First-principles data

crystal & space group & case & theory & remark & result & expt. \\
\hline
Ta-Zr-Nb-Sn compound Ta3Zr2NbSn2 & No. 6 & - & DFT-PBEsol & - & density 11.42 g/cm³; mean distance to the nearest neighbour 2.708 Å; lattice constant a 5.287 Å; lattice constant b 5.403 Å; lattice constant c 5.372 Å; β of the conventional cell 90.38 ° & - \\
hafnium tin oxide (HfSnO4) & No. 113 & (100) facet, 7.3 Å slab & DFT-PBE & - & surface energy 1.2 J/m² & - \\
MoPt2-type VPt2 & Immm & (010) surface, 3.8 Å film & MEAM (force field) & - & surface energy 3.1 J/m² & - \\
rhombohedral NaNbO3 & No. 161 & Ti-for-Nb substitution (Ti_Nb), 1-in-8 replacement & DFT (LDA) & doubtful & net spin moment of the cell 0.324 μB; largest spin moment on one atom 0.030 μB & - \\
yttrium scandium indium nitride (YScInN3) & No. 156 & (11-20) facet, 8.4 Å slab & DFT-PBE & - & surface energy 2.0 J/m² & - \\
zirconium titanium nitride (ZrTiN) & No. 31 & (100) facet, 6.4 Å slab & DFT-PBE & - & surface energy 2.2 J/m² & - \\
Ga4Se3S & Cm & sheet, 2 layers & HSE06@PBE & doubtful & ionization potential 5.9 eV & - \\
chromium platinum telluride (CrPtTe4) & No. 164 & (10-10) facet, 13.7 Å slab & DFT-PBEsol & - & density of states within about 0.2 eV of the Fermi level 0.492 states/eV per atom; spin polarisation near the Fermi level 18.42 %; largest spin moment on one atom 2.704 μB & - \\
SnSiO4 & No. 65 & - & DFT-PBE & - & calculated smallest direct gap 1.931 eV & - \\
WN & P63mc & (10-10) surface, 5.0 Å film & WC & doubtful: it includes the strain energy of another functional's geometry & surface energy 1.5 J/m² & - \\
CoFe & Cmmm & (100) surface, 5.6 Å film & WC & - & work function 3.6 eV & - \\
ZnS & P42/mnm & - & DFT-r2SCAN & - & energy of formation -0.9 eV per atom & ZnS (phase not stated): formation enthalpy = -1.05 eV/atom (298 K) \\
zirconium tantalum tungsten carbide (ZrTa2WC4) & No. 65 & Nb-for-W substitution (Nb_W), 1-in-4 replacement & DFT-PBE & - & density of states within about 0.4 eV of the Fermi level 0.320 states/eV per atom & - \\
Sr-Pd-Cd-Ga compound SrPdCdGa2 & No. 67 & Au-for-Cd substitution (Au_Cd), 1-in-6 replacement & DFT-PBEsol & - & lattice constant a 6.233 Å; lattice constant b 6.242 Å; lattice constant c 10.78 Å; mean distance from the doped site to its 8 nearest neighbours 2.898 Å; change in volume per atom -0.914 % & - \\
Co-Pd compound Co2Pd & No. 164 & (11-20) facet, 6.6 Å slab & RPBE & - & net moment 1.4 μB per atom & - \\
HfZrGe2O8 & No. 82 & neutral Ge-site vacancy (V_Ge) (site 2 of 2), 24 atoms/cell & DFT-PBE & - & mean outward shift of the defect site's first shell of neighbours 0.244 Å; largest shift of a host atom 0.250 Å & - \\